{"formula": "In5P3S3", "sg": "Pmm2", "xc": "r2SCAN+rVV10 and r2SCAN", "strongest infrared line [cm-1]": 304, "strongest infrared line's intensity [km/mol]": 994, "total infrared intensity [km/mol]": 3857, "highest polar longitudinal frequency [cm-1]": 380}